Calculated properties

r2SCAN gives the (112̄1) ThRu₃B₂ surface in P6/mmm (remark: on (11−21), with the saddle 0.67 eV below the gas) an Ea(H₂O(g) dissociative adsorption, r2SCAN) of 0.00 eV.

r2SCAN+rVV10 gives the (010) surface of In2AlAsSe3 in Cm an electron affinity (semilocal DFT) of 4.48 eV and an E_vac − E_VBM (semilocal DFT) of 5.53 eV.